WTe2F (space group R-3m)
functional: PET-OMat-S (machine-learned potential)
lowest optical phonon frequency at Γ (imaginary shown as negative): -117.2 cm^-1

barium strontium zirconium oxide (Ba2SrZr3O9) (space group Pm), at the lattice parameters of Ba2SrTi3O9
functional: SCAN
effective mass of electrons: 0.61 m0

Cl2F3ISi (space group Cmce)
functional: rVV10
volume: 22.5 Å^3/atom

strontium sulfide (SrS3) (space group Aea2)
functional: vdW-DF3-opt1
calculated VBM–CBM gap: 1.05 eV

alpha-nitrogen (N)
functional: rev-vdW-DF2
effective mass of electrons: 1.79 m0

C5H9Cl4Hg2NO2 (space group P1)
functional: HSE06+D3
calculated VBM–CBM gap: 4.62 eV

rubidium sodium copper phosphide (RbNaCuP) (space group P21/m)
functional: DFT-PBEsol
volume: 25.3 Å^3/atom

CaMg2N6Na2Si2Sr (space group C2)
functional: DFT-HSE06
volume: 12.6 Å^3/atom